Within r2SCAN on HSE06 geometries, a vacancy of Si next to interstitial O in diamond cubic Si in Fd-3m (charge +1, spin 1/2, about C2v symmetry, nucleus: Si with 4 Si at 2.36 to 2.37 Å, 5.76 Å from the atom with the most spin, mean of 2 alike) is found to have an atomic spin population (Voronoi partitioning) of 0.004 electrons.